Calculated properties

- amorphous InGaZnO4 of low density (5.53 g/cm³), O atom (bonded to 1 In, 1 Ga and 2 Zn; 2.47 Å from the defect) at interstitial H (charge -1; as H on metal; nearest metals Zn at 1.6 Å, Zn at 1.7 Å, In at 3.2 Å, In at 3.4 Å and Zn at 3.4 Å): HSE06 on r²SCAN geometries (remark: such values missed their lab check; a learned potential made the glass; usually not the lowest form at this charge) C_Q (e²qQ/h) of ¹⁷O 3.08 MHz